bulk SiGe (F-43m) in which 3.12% of the germanium sites are occupied by antimony (impurity density 7.3×10²⁰ cm⁻³) (ordered alloy, periodic array of neutral dopants, at the undoped r2SCAN lattice, no spin-orbit coupling) was studied in r²SCAN (remark: not checked against measurements), where its Fermi level above the conduction band edge (undoped host with as many electrons in rigid bands) equals 0.234 eV and its density of states at the Fermi level (undoped host with as many electrons in rigid bands) equals 4.9e+21 per eV per cm³.

Within TASK on r2SCAN geometries, ZnO:B (P63mc, [B] = 1.2×10²¹ cm⁻³, 2.78% of Zn sites) (periodic array of neutral dopants, at the undoped r2SCAN lattice, no spin-orbit coupling) (remark: not checked against measurements) is found to have a Fermi level above the conduction band edge (undoped host with as many electrons in rigid bands) of 1.139 eV and a density of states at the Fermi level (undoped host with as many electrons in rigid bands) of 2e+21 per eV per cm³.

Within r²SCAN, P-4m2 Si3Ge with 7.5×10²⁰ As atoms/cm³ occupying 6.25% of the Ge positions (ordered alloy, periodic array of neutral dopants, at the undoped r2SCAN lattice, no spin-orbit coupling) (remark: not checked against measurements; the sampled k-points may miss some valleys) is found to have a Fermi level above the conduction band edge (undoped host with as many electrons in jellium) of 0.397 eV.

Within r²SCAN, Ge (Fd-3m) with P on 3.12% of the Ge sites (1.4×10²¹ cm⁻³) (periodic array of neutral dopants, at the undoped r2SCAN lattice, no spin-orbit coupling, conduction band edge taken at L) (remark: not checked against measurements) is found to have a Fermi level above the conduction band edge (undoped host with as many electrons in rigid bands) of 0.530 eV and a density of states at the Fermi level (undoped host with as many electrons in rigid bands) of 7.2e+21 per eV per cm³.